| compound | space group | system | functional | remark | result |
|---|---|---|---|---|---|
| TiFeNiO5 | Amm2 | - | PBEsol | - | density of states within about 0.4 eV of the Fermi level 0.520 states/eV per atom; largest spin moment on one atom 1.126 μB |
| HfZrTa2Te8 | P2/m | - | LDA | - | density of states within about 0.4 eV of the Fermi level 0.482 states/eV per atom |
| VAsH | Cmmm | - | PBEsol | not the ground state | density of states within about 0.4 eV of the Fermi level 0.658 states/eV per atom |
| cadmium oxide | P3221 | fixed HgO cell | r²SCAN+D3(BJ) | doubtful | density of states within about 0.4 eV of the Fermi level 0.026 states/eV per atom |
| VTiNb2O8 | Cm | -2.4% biaxial strain in (001), no Poisson relaxation | PBE | - | density of states within about 0.4 eV of the Fermi level 0.350 states/eV per atom; spin polarisation near the Fermi level 67.99 %; largest spin moment on one atom 1.550 μB |
| ordered Ta0.5Nb0.5C | P-6 | fixed TaNbN2 cell | r²SCAN+rVV10+SOC | - | density of states within about 0.4 eV of the Fermi level 0.476 states/eV per atom |
| Mo2TiHfSi8 | Pm | -1.6% equibiaxial strain in (100) | PBEsol | - | density of states within about 0.4 eV of the Fermi level 0.409 states/eV per atom; energy relative to the unstrained cell 5.565 meV/atom; mean in-plane stress, positive in tension -3.814 GPa |
| nickel cobalt sulfide | Fd-3m | - | r2SCAN | - | density of states within about 0.4 eV of the Fermi level 0.494 states/eV per atom |
| orthorhombic nickel germanide | - | - | PBEsol | - | density of states within about 0.4 eV of the Fermi level 0.314 states/eV per atom |
| RbYCr2O6 | P4/mmm | no spin | r2SCAN | - | density of states within about 0.4 eV of the Fermi level 0.633 states/eV per atom |
| TaW3S2Se6 | Pm | -0.75% uniaxial strain along [001] | LDA | - | density of states within about 0.4 eV of the Fermi level 0.257 states/eV per atom; energy relative to the unstrained cell 0.292 meV/atom; uniaxial stress, positive in tension -0.660 GPa |
| Ti4S4SeTe3 | Pm | - | PBE | - | density of states within about 0.4 eV of the Fermi level 0.547 states/eV per atom |
| NbAsP | Cm | uniaxially strained by -1.5% along [010] | PW91 | - | density of states within about 0.4 eV of the Fermi level 0.152 states/eV per atom |
| GeSiCSn | P3m1 | at 4 GPa | PBEsol | doubtful: the average over energy may be far from the value at the Fermi level itself, and can even change the other way | density of states within about 0.4 eV of the Fermi level 0.199 states/eV per atom |
| Sn2WNbS8 | Cm | - | PBE+D3(BJ) | - | density of states within about 0.4 eV of the Fermi level 0.367 states/eV per atom |
| strontium peroxide | I41/amd | - | PBEsol | doubtful | density of states within about 0.4 eV of the Fermi level 0.448 states/eV per atom |
| MoW2NbS5Te3 | Pm | - | rev-vdW-DF2 | - | density of states within about 0.4 eV of the Fermi level 0.384 states/eV per atom |
| MgNi2O4 | Fd-3m | spins ferromagnetic | PBEsol | - | density of states within about 0.4 eV of the Fermi level 0.530 states/eV per atom; spin polarisation near the Fermi level 87.38 %; largest spin moment on one atom 0.747 μB |
| Ti6CN5 | C2/m | -1.5% biaxial strain in the (001) plane | PBE | - | density of states within about 0.4 eV of the Fermi level 0.376 states/eV per atom; energy relative to the unstrained cell 8.602 meV/atom; mean in-plane stress, positive in tension -9.521 GPa |
| V3Ag2S6Te | P-62m | uniaxially strained by -1.2% along [1-100] | r2SCAN | - | density of states within about 0.4 eV of the Fermi level 0.423 states/eV per atom; energy relative to the unstrained cell 1.261 meV/atom; uniaxial stress, positive in tension -1.788 GPa |
| NiCoSi4 | R-3m | -2.4% equibiaxial strain in (0001) | PBEsol | - | density of states within about 0.4 eV of the Fermi level 0.187 states/eV per atom; energy relative to the unstrained cell 17.84 meV/atom; mean in-plane stress, positive in tension -9.359 GPa |
| Co3NiSi8 | C2/m | +1% uniaxial strain along [010] | LDA | - | density of states within about 0.4 eV of the Fermi level 0.284 states/eV per atom |
| Sn2Cu2AgNi3 | Cmmm | +1.6% equibiaxial strain in (100) | PBEsol | - | density of states within about 0.4 eV of the Fermi level 0.529 states/eV per atom |
| Si8C5Ge3 | Cm | uniaxially strained by +1.2% along [001] | r2SCAN | - | density of states within about 0.4 eV of the Fermi level 0.101 states/eV per atom; energy relative to the unstrained cell 1.365 meV/atom; uniaxial stress, positive in tension 2.585 GPa |
| MgCa | Pm-3m | - | PBE+D3(BJ) | - | density of states within about 0.4 eV of the Fermi level 0.783 states/eV per atom; energy relative to the R-3m order -163.8 meV/atom |
| Nb3ZrO8 | C222 | - | PBE | - | density of states within about 0.4 eV of the Fermi level 0.384 states/eV per atom |
| molybdenum diboride | P63/mmc | - | PBE | - | density of states within about 0.4 eV of the Fermi level 0.295 states/eV per atom |
| WTa | Cmmm | - | PBE | - | density of states within about 0.4 eV of the Fermi level 0.734 states/eV per atom |
| TaHf3Se7Te | P3m1 | uniaxially strained by -1.5% along [0001] | rVV10 | - | density of states within about 0.4 eV of the Fermi level 0.291 states/eV per atom; energy relative to the unstrained cell 0.839 meV/atom; uniaxial stress, positive in tension -0.707 GPa |
| RuMoWTiO8 | Pm | - | PBE | - | density of states within about 0.4 eV of the Fermi level 0.425 states/eV per atom; spin polarisation near the Fermi level 4.66 % |
| Au2CuInSn4 | Pmn21 | - | LDA | - | density of states within about 0.4 eV of the Fermi level 0.388 states/eV per atom |
| HfTaSSe3 | P3m1 | - | PBE | - | density of states within about 0.4 eV of the Fermi level 0.331 states/eV per atom |